Simulation summary

Crystal; Space group; experimental value; Method; Computed band gap [eV]
orthorhombic GeS2; Pna21; GeS2 (amorphous): optical gap = 3.07 eV (298 K, Tauc gap); PBEsol+D3(BJ); 1.67